According to r2SCAN+rVV10, tetragonal RhCo₅ [P4/mmm, #123] (keeping the RhCu₅ lattice) has an electronic density of states near the Fermi level (within about 0.2 eV) of 0.785 states/eV per atom, a near-E_F spin polarization of -59.20 % and a maximum site-projected spin moment of 2.071 μB.

At the LAK level, trigonal Ga₃PSb₂ [P3m1, #156] shows an electronic density of states near the Fermi level (within about 0.2 eV) of 0.020 states/eV per atom.

At the TASK level, rhombohedral Ba₂AgCu [R3m, #160] shows an electronic density of states near the Fermi level (within about 0.2 eV) of 0.641 states/eV per atom and an avg. Fermi velocity v_F of 4.100 10⁵ m/s.

According to DFT (PBEsol), orthorhombic TiNb₂MoN₄ [Pmm2, #25] has an electronic density of states near the Fermi level (within about 0.2 eV) of 0.222 states/eV per atom, a VRH shear modulus G of 207.7 GPa, a modulus of elasticity (Hill average) of 517.3 GPa, a ν_VRH of 0.245, a longitudinal wave speed c_L in a polycrystal of 8.754 km/s and a transverse wave speed c_T in a polycrystalline solid of 5.085 km/s.